| crystal | space group | functional | formation energy [eV atom⁻¹] |
|---|---|---|---|
| monoclinic SnGe2Si3N8 | Cc, monoclinic | hybrid DFT (HSE06) | -0.53 |